DFT results

PBEsol gives half-Heusler RuZrSb a bulk modulus of 151 GPa.